{"formula": "AgCdVO4", "sg": "Pnma", "case": "-3.6% uniaxial strain along [001]", "xc": "LAK", "hole effective mass (harmonic mean over directions) [m₀]": 1.881}
{"formula": "GaBaBO3F2", "sg": "P63/m", "xc": "DFT (PBEsol)", "hole effective mass (harmonic mean over directions) [m₀]": 2.737}